DFT results

Within revPBE, SrO2 (I41/amd) is found to have a ΔEf of -1.2 eV/atom. In the lab, SrO2 (I4/mmm) shows a formation enthalpy of -633.4 kJ/mol (298 K).
Within HSE06@PBE, MgB2Br8 (P-3m1) is found to have a calculated direct gap Eg,dir of 3.343 eV.